Simulation summary

At the optB88-vdW level, Ti3S4Te2 in P-3m1 shows a DOS near EF (about ±0.2 eV) of 0.385 states/eV per atom.
According to r2SCAN+rVV10, InZrN₂ in P4/mmm (keeping the YZrN₂ lattice) has a DOS near EF (about ±0.2 eV) of 0.287 states/eV per atom and an average electron speed at the Fermi level of 7.861 10⁵ m/s.